First-principles data

At the DFT-r2SCAN level, NaZn2GaTe4 [I-42m] shows a volume of 31 Å³ per atom.
At the DFT-r2SCAN level, Ag2CdGeS4 [Pmn2_1] (temperature: 300) shows a lattice thermal conductivity along c at 300 K by the Boltzmann equation in r2SCAN of 0.77 W/(m K).
At the linear response in r2SCAN level, MgAgIn2 [P4/mmm] (spin-orbit: if heavy) shows an electron-phonon coupling λ in r2SCAN, with any correction for spin-orbit coupling of 0.56.
According to DFT-r2SCAN, LaCu2In [Fm-3m] has a magnetic moment of 0.0 μB per atom.
At the Boltzmann equation in r2SCAN, with Ca's mass set to 87.6 level, Ca2Ga2O5 [Pbca] (temperature: 300, mass of: Ca, mass: 87.6) shows a mean width of the phonons, as a share of their frequency, at 300 K by the Boltzmann equation in r2SCAN, with one element's mass changed of 3.22 %, a share of the lattice thermal conductivity that is tunnelling between modes at 300 K by the Boltzmann equation in r2SCAN, with one element's mass changed of 27.84 %, a share of the heat-carrying phonons' scattering that is by four-phonon collisions at 300 K by the Boltzmann equation in r2SCAN, with one element's mass changed of 11.9 % and a free path beyond which half of the heat is carried at 300 K by the Boltzmann equation in r2SCAN, with one element's mass changed of 34.5 nm.
At the r2SCANh level, tetragonal zinc orthotitanate shows a calculated least direct gap of 3.79 eV, a density of 5.38 g/cm³ and an energy above competing phases of 9 meV/atom. In the lab, Zn2TiO4 (cubic inverse spinel, Fd-3m) shows an optical gap of 3.56 eV (direct Tauc plot, phase assigned within multiphase powder, diffuse reflectance Tauc plot). In the lab, Zn2TiO4 (spinel, Fd-3m) shows a density of 5.295 g/cm³ (X-ray density).
According to DFT-r2SCAN, Ag3ZrTe4 [P-43m] has a formation energy of -0.4 eV per atom.
According to r2SCAN's bands with HSE06's correction to the gap (with spin-orbit coupling), CdSiP2 [I-42d] (temperature: 600, carriers: holes, doping: 19) has a calculated band gap with spin-orbit coupling of 1.97 eV. Measurements on CdSiP2 (I-42d) find a band gap of 2.2 eV.